First-principles data

At the GFN1-xTB (tight binding) level, cubic Ga$_4$AsP$_3$ (P-43m) shows a ΔH$_{mix}$ relative to GaP (F-43m) and GaAs (F-43m) of -15.82 meV/atom.